Computed values

crystal	space group	method	result
Li4HgP2	R3m	PBEsol, quasi-harmonic to first order	orientationally averaged linear TEC α at room temperature (GGA-PBEsol) 27.4 10⁻⁶/K; PBEsol Grüneisen parameter γ at room temperature 1.68; αV BT (300 K, PBEsol) 3.96 MPa/K
AlZn₅	Cmmm	PBEsol, quasi-harmonic to first order	orientationally averaged linear TEC α at room temperature (GGA-PBEsol) 27.6 10⁻⁶/K; PBEsol Grüneisen parameter γ at room temperature 2.52
Zr₂CN	R3̄m	PBEsol, quasi-harmonic to first order	orientationally averaged linear TEC α at room temperature (GGA-PBEsol) 6.0 10⁻⁶/K; mean linear CTE (300–1000 K, PBEsol) 7.1 10⁻⁶/K; PBEsol Grüneisen parameter γ at room temperature 1.70
SnPd₆MgB	F4̄3m	PBEsol, quasi-harmonic to first order	orientationally averaged linear TEC α at room temperature (GGA-PBEsol) 12.1 10⁻⁶/K; mean linear CTE (300–1000 K, PBEsol) 12.8 10⁻⁶/K; PBEsol Grüneisen parameter γ at room temperature 2.29; αV BT (300 K, PBEsol) 5.97 MPa/K
Ir₂PrSi₂	P4/nmm	PBEsol, quasi-harmonic to first order	orientationally averaged linear TEC α at room temperature (GGA-PBEsol) 6.9 10⁻⁶/K; mean linear CTE (300–1000 K, PBEsol) 7.5 10⁻⁶/K; PBEsol Grüneisen parameter γ at room temperature 1.70
Li3TbBi2	P-3m1	PBEsol, quasi-harmonic to first order	orientationally averaged linear TEC α at room temperature (GGA-PBEsol) 21.5 10⁻⁶/K; PBEsol Grüneisen parameter γ at room temperature 1.53; αV BT (300 K, PBEsol) 2.62 MPa/K
CoTh₂Y₃C₂	Pmmm	PBEsol, quasi-harmonic to first order	orientationally averaged linear TEC α at room temperature (GGA-PBEsol) 7.2 10⁻⁶/K; mean linear CTE (300–1000 K, PBEsol) 8.1 10⁻⁶/K; PBEsol Grüneisen parameter γ at room temperature 0.87
Pd₂CaAs₂	I4/mmm	PBEsol, quasi-harmonic to first order	orientationally averaged linear TEC α at room temperature (GGA-PBEsol) 16.6 10⁻⁶/K; mean linear CTE (300–1000 K, PBEsol) 17.2 10⁻⁶/K; PBEsol Grüneisen parameter γ at room temperature 2.22
MgHo	Pm3̄m	PBEsol, quasi-harmonic to first order	orientationally averaged linear TEC α at room temperature (GGA-PBEsol) 14.8 10⁻⁶/K; mean linear CTE (300–1000 K, PBEsol) 15.7 10⁻⁶/K; PBEsol Grüneisen parameter γ at room temperature 1.24
YZn2	Imma	PBEsol, quasi-harmonic to first order	orientationally averaged linear TEC α at room temperature (GGA-PBEsol) 15.3 10⁻⁶/K; mean linear CTE (300–1000 K, PBEsol) 15.8 10⁻⁶/K; PBEsol Grüneisen parameter γ at room temperature 1.59; αV BT (300 K, PBEsol) 3.37 MPa/K
Ti₄C₃N	Pm3̄m	PBEsol, quasi-harmonic to first order	orientationally averaged linear TEC α at room temperature (GGA-PBEsol) 6.1 10⁻⁶/K; mean linear CTE (300–1000 K, PBEsol) 7.8 10⁻⁶/K; PBEsol Grüneisen parameter γ at room temperature 1.72; αV BT (300 K, PBEsol) 4.97 MPa/K
ordered Hf₀.₅Zr₀.₅	Pnma	PBEsol, quasi-harmonic to first order	orientationally averaged linear TEC α at room temperature (GGA-PBEsol) 6.5 10⁻⁶/K; mean linear CTE (300–1000 K, PBEsol) 6.8 10⁻⁶/K; PBEsol Grüneisen parameter γ at room temperature 1.11